DFT results

At the r2SCAN+rVV10 level, the band of the symmetric B-H stretch of BH2 bonded to Ge (one mode per cell) at the reacting site after the step BH3(g) → BH2* + H* (at neighbouring atoms of two dimers in one row (bare Si and bare Ge)) on pristine Si(001)(2×1) (cell area 2.4 nm²) (remark: the product may have lower forms) shows an average length of the stretching bonds of 1.191 Å and a bond-parallel Cartesian force constant k∥ between the two bonded atoms of 22.7 eV/Å².
According to rev-vdW-DF2, the band of the N-H stretch of weakly hydrogen-bonded NH bonded to two Si (mixed with the antisymmetric N-H stretch of NH2 bonded to Hf and Si; one mode per cell) at the reacting site after the step N-H* + Hf(NEtMe)4 → N-Hf(NEtMe)3* + HNEtMe on β-Si3N4(0001) covered with NH2 (6.0 nm⁻²) and NH (6.0 nm⁻²) (cell area 1.5 nm²) (remark: the product may have lower forms) has an average length of the stretching bonds of 1.022 Å.
At the rev-vdW-DF2 level, the band of the symmetric N-H stretch of weakly hydrogen-bonded NH2 bonded to Si (the lower in wavenumber of 2 such; 4 modes per cell) at the reacting site before the step N-H* + HfCl4 → N-HfCl3* + HCl on α-cristobalite SiO2(101) with a surface NH2 density of 4.9 nm⁻² (cell area 1.6 nm²) (remark: one of several forms of this termination) shows an average length of the stretching bonds of 1.028 Å.
According to rev-vdW-DF2, the band of the Al-O stretch of OH bonded to Al (the highest in wavenumber of 3 such; one mode per cell) on OH-terminated amorphous Al2O3 (7.2 OH nm⁻²) (cell area 1.1 nm²) (remark: one small patch, and a learned potential made the glass) has an average length of the stretching bonds of 1.731 Å.